Calculated properties

At the r²SCAN+rVV10 level, the reaction SiCl2(g) + CH3* → CH2(SiHCl2)* (insertion in a surface bond) at a surface Si atom at a step's edge on otherwise H-passivated 4H-SiC(000-1) surface with bilayer-high steps (a neighbouring Si bears H, 2.62 nm² cell) (remark: not checked against measurements) shows an activation energy from the adsorbed state of 2.04 eV, a TS energy vs. separated reactants of 1.33 eV, an energy barrier of the reverse step of 3.29 eV and an overall reaction barrier, maximum energy rise from any state to a subsequent state of 2.04 eV.
At the ωB97M-V//r²SCAN+rVV10 level, the etch step (*Si)2(*SiH)SiH + MeOH(g) → (*Si)2(*SiH)Si(OCH3) + H2(g) (MeOH replacing H) on mono-H-terminated Si(100)-(2×1) (one H bonded to each dimer atom) (1.18 nm² cell) (remark: r2SCAN+rVV10 missed its lab check on barriers) shows an activation energy from the adsorbed state of 1.65 eV, an E_TS relative to the separated reactants of 1.32 eV, a backward barrier from the adsorbed product state of 2.12 eV and an effective activation energy E_a,eff (largest uphill climb from any state to a later one, desorption included) of 1.65 eV.
According to r²SCAN on r²SCAN+rVV10 geometries, the reaction Si-N + H2S → Si-SH + H-N of one molecule with one Si-N bond in Si3N4 with an amorphous structure (at one 1.82 Å bond picked for a low transition state, with the attacked Si bonded to 4 N, and the leaving N to 3 Si at angles of 90° and 134° to the bond) (remark: barely checked against measurements; a learned potential made the glass; other bonds change too; probably about 0.2 eV too low, to judge by coupled cluster on molecules; the highest of 2 saddles; the molecule is no longer intact at the start) has an E_act with respect to the molecule's most favorable state next to the bond of 0.41 eV.
According to r²SCAN+rVV10, the etch step *WO2 + *Cl → WO2Cl(g) (the W is an adatom, and takes Cl from the terrace) on W(110) with 3.5 Cl/nm² on the terrace (1.13 nm² cell) (remark: not checked against measurements; a higher saddle may lie on the way) has an activation energy barrier of 0.96 eV and a backward barrier from the adsorbed product state of 0.47 eV.
According to r²SCAN+rVV10, the reaction P-O + H2 → P-H + H-O of one molecule with one P-O bond in Si28B6P4O75 glass (a borophosphosilicate with Si, B and P in the atomic proportions 14:3:2) (at the bond with the lowest transition state found) (remark: barely checked against measurements; the glass is a bond-switching model; probably about 0.2 eV too low, to judge by coupled cluster on molecules; a higher saddle may lie on the way; the H passes by way of another atom) has an E_act with respect to the molecule's most favorable state next to the bond of 1.05 eV.
According to rev-vdW-DF2//r²SCAN+rVV10, the reaction Mg(C5H5)2(g) → MgC5H5* + C5H5* (dissociative adsorption; MgC5H5 goes to the N atom and C5H5 to the Ga atom) at two top atoms that surface each other across a trough (bare Ga and bare N) on clean GaN(10-10) surface (1.32 nm² cell) (remark: r2SCAN+rVV10 missed its lab check on barriers; a higher saddle may lie on the way; a lower path may exist; crowded by its periodic images; the saddle covers only a later part of the step) has an activation barrier relative to the start of the reaction pathway of 0.40 eV, a TS energy vs. separated reactants of -2.07 eV and an energy barrier of the reverse step of 0.16 eV.
According to ωB97M-V//r²SCAN+rVV10, the ligand transfer F* + AlCl(CH3)2 → CH3* + AlFCl(CH3), which hands CH3 to a top Si atom (originally bonded to 3 O and 1 F) on amorphous SiO2 with 4.1×10¹⁴ F atoms/cm² (1.45 nm² cell) (remark: r2SCAN+rVV10 missed its lab check on barriers; a higher saddle may lie on the way; one patch of a glass that a learned potential made) has an activation energy from the adsorbed state of 1.33 eV, an E_TS relative to the separated reactants of 0.51 eV, a backward barrier from the adsorbed product state of 1.85 eV and an effective activation energy E_a,eff (largest uphill climb from any state to a later one, desorption included) of 1.33 eV.
At the r²SCAN+rVV10 level, the etch step Cl2(g) → Cl (near the surface, with no covalent bond to it) + Cl (on a further Si), with none of the surface's bonds parted (the first reaction of Cl2 near the Si-Si back bond of (*Si)SiCl3; once the site has reacted with 2 Cl2) on 2×1-reconstructed Si0.5Ge0.5(100) surface, one Cl per dimer atom (1.22 nm² cell) (remark: this method missed its lab check on barriers; a higher saddle may lie on the way; a lower path may exist; another bond may react more easily; includes the strain of a crowded layer; one random arrangement of the alloy) shows an activation energy from the adsorbed state of 1.04 eV, an E_TS relative to the separated reactants of 0.84 eV, an E_b,rev of 0.08 eV and an overall activation energy, taken as the largest climb from any state to a later one of 1.04 eV.
At the RPBE//r²SCAN+rVV10 level, the reaction Mo(C6H6)2 → C12H11Mo* + H* (by C-H scission) on pristine C54-TiSi2(001) (1.57 nm² cell) (remark: r2SCAN+rVV10 missed its lab check on barriers; a lower, reacted state exists; the saddle may be that of another motion; the slab has a lower form) shows an activation barrier from the adsorbed state of 1.74 eV.
According to RPBE//r²SCAN+rVV10, the reaction HfCp(OMe)3 → Hf(OMe)3* + C5H5* (HfCp(OMe)3 = (cyclopentadienyl)trimethoxohafnium) on clean molybdenum (110) surface (1.12 nm² cell) (remark: r2SCAN+rVV10 missed its lab check on barriers; from a constrained structure, not a true saddle) has an activation barrier from the adsorbed state of 1.22 eV and an apparent activation energy relative to the separated reactants of 0.82 eV.
According to rev-vdW-DF2//r²SCAN+rVV10, the ligand transfer F* + AlCl3 → Cl* + AlFCl2, which hands Cl to a top Al atom (originally bonded to 5 F) on five-coordinate site of α-AlF3(01-12) (1.92 nm² cell) (remark: r2SCAN+rVV10 missed its lab check on barriers; no saddle was found; the ligand ends on another atom) has an activation energy from the adsorbed state of 2.48 eV.
According to ωB97M-V//r²SCAN+rVV10, the reaction Hf(NMe2)4 → Hf(NMe2)3* + NMe2* (Hf(NMe2)4 = tetrakis(dimethylamido)hafnium) on hydroxylated (-111) surface of monoclinic ZrO2, with 4.5 bridging OH groups per nm² (1.33 nm² cell) (remark: r2SCAN+rVV10 missed its lab check on barriers; includes a rearrangement of the surface) has an activation barrier from the adsorbed state of 1.49 eV.
According to RPBE//r²SCAN+rVV10, the reaction Ge-H* + AlMe2(OiPr) → Ge-AlMe(OiPr)* + CH4 (ligand exchange on a hydrogen-ended surface) on Ge(100)-2×1 with both atoms of every dimer capped by a single H (1.28 nm² cell) (remark: not checked against measurements) has an activation energy from the adsorbed state of 0.80 eV, a TS energy vs. separated reactants of 1.18 eV, a backward barrier from the adsorbed products of 1.54 eV and a maximum uphill energy along the full pathway through desorption, from any state to any later one of 1.18 eV.
According to PBE0-D3(BJ) on r²SCAN+rVV10 geometries, the reaction Si-CH3 + HCl → Si-Cl + CH4 of one molecule with one Si-CH3 bond in p-OSG (SiCOH) with 2 CH3 per 3 Si (cell composition Si27C18O45H54) (at the bond with the lowest transition state found) (remark: barely checked against measurements; the glass is a bond-switching model; probably about 0.2 eV too low, to judge by coupled cluster on molecules) has an E_act with respect to the molecule's most favorable state next to the bond of 1.93 eV.
According to ωB97M-V//r²SCAN+rVV10, the reaction Hf(NEtMe)4 → HfC12H32N4(H)* (in which the surface's O-H bond parts, with what it took from the surface in brackets; Hf(NEtMe)4 = tetrakis(ethylmethylamido)hafnium) at a full inhibitor layer of acetic acid (bound by AcOH + OH* → C2H3O2* + H2O; 6.7 per nm²), less one molecule per cell, on amorphous HfO2 with 6.7 OH/nm² (1.19 nm² cell) (remark: not checked against measurements; crowded by its periodic images; one patch of a glass that a learned potential made) has an activation barrier from the adsorbed state of 0.80 eV.
According to RPBE//r²SCAN+rVV10, the reaction MoCp2H2 → MoH(C5H5)2* + H* (MoCp2H2 = bis(cyclopentadienyl)dihydridomolybdenum) on clean copper (111) surface (0.88 nm² cell) (remark: r2SCAN+rVV10 missed its lab check on barriers) has an activation barrier from the adsorbed state of 0.74 eV and an apparent activation energy relative to the separated reactants of 1.12 eV.